GGA-PBEsol predicts that Nb6WAl (Pm-3) has a bulk modulus K of 193 GPa. GGA-PBEsol gives HfIn2Al (I-4m2) (remark: without LO-TO splitting) a highest Γ-point phonon frequency of 221 cm⁻¹. rev-vdW-DF2 predicts that TaRu2Si (P4/mmm) has a near-Fermi-level density of states (DOS, window half-width ≈ 0.2 eV) of 0.632 states/eV per atom and an average Fermi velocity of 4.623 10⁵ m/s. HSE predicts that AuGaSe2 (I-42d) has a formation energy per atom of -0.42 eV/atom. PET-OMat-S (machine-learned potential) gives ordered HgTe0.25Se0.75 (P-43m) a formation energy per atom of -0.18 eV/atom. PET-MAD-S 1.6 (machine-learned potential) gives Ta3Al2Si4 (C2) a mean atomic volume of 14.9 Å^3/atom. HSE12s predicts that Ge3Si5 (P-4m2) (+2.4% biaxial strain in the (110) plane) has a calculated lowest direct band-gap energy E_dir of 1.106 eV. GGA-PBEsol predicts that Li2BaS2 (I4/mmm) has a frequency of the lowest Γ-point optical mode (negative values denote imaginary frequencies) of 88.34 cm⁻¹. r²SCAN gives Li5HBr3F (Cm) a mean atomic volume of 19.2 Å^3/atom. GGA-PBEsol gives Re2S2TeSe (Imm2) a longitudinal sound velocity vl (polycrystalline) of 4.119 km/s, an aggregate shear-wave velocity VS of 2.328 km/s and a Debye temperature (elastic) of 285.3 K. WC predicts that LaMgAg (I4/mmm) has a formation energy per atom of -0.18 eV/atom. r2SCAN+rVV10 predicts that YSc2GaC (P4/mmm) has a formation energy per atom of -0.74 eV/atom. GGA-PBEsol gives HgBe3S2Se2 (Pmm2) (-0.8% biaxial strain in the (001) plane) a strain energy Es of 0.822 meV per atom and an average in-plane stress (tensile positive) of -0.929 GPa. GW (G0W0 from PBE) predicts that CsHO (Cmc21) (+3% biaxial strain in the (001) plane) has a calculated lowest direct band-gap energy E_dir of 5.774 eV. MACE-MPA-0 (machine-learned potential) predicts that BaAl2SiSe6 (P1) (+2.4% biaxial strain in the (010) plane) has a mean atomic volume of 28.5 Å^3/atom. r2SCAN+rVV10 gives H6O2ICl (R3m) (-1% biaxial strain in the (0001) plane) a strain energy Es of 0.357 meV per atom and an average in-plane stress (tensile positive) of -0.343 GPa.